Calculated properties

Q: What does DFT-HSE06 give for the (11-20) face of IrRbTe2 [R-3m] (10.3 Å thick film)?
A: The calculated minimum direct band gap is 0.844 eV.

Task: estimate the HISS+SOC result for the (110) face of RuSbAs [P2_1/c] (12.4 Å thick film) (remark: doubtful).
Answer: calculated minimum direct band gap 0.532 eV

Task: estimate the HSE06+D3(BJ) result for a two-dimensional (2D) nanosheet of CaSb2O4 [C2/m] (1-layer slab).
Answer: calculated minimum direct band gap 4.384 eV and hole effective mass (harmonic mean over directions) 0.824 mₑ

Q: What does HISS give for the (001) face of BiCuO3 [P2_1/c] (12.6 Å thick film)?
A: The calculated minimum direct band gap is 2.520 eV.

Task: estimate the DFT-r2SCAN result for the (11-20) surface of SrAuP [P-6m2] (4.3 Å film).
Answer: calculated minimum direct band gap 0.839 eV

Q: What does DFT (LDA) give for the (100) face of Zn2AgBO4 [I-42m] (7.1 Å thick film)?
A: The calculated minimum direct band gap is 0.745 eV.

Q: What does DFT (LDA) give for the (100) face of PbCs2F2Cl2 [I4/mmm] (7.3 Å thick film)?
A: The calculated minimum direct band gap is 3.441 eV.

Q: What does LAK give for a two-dimensional (2D) nanosheet of nickel(IV) oxide (NiO2) [R-3m] (thickness of 2 layers)?
A: The calculated minimum direct band gap is 2.048 eV.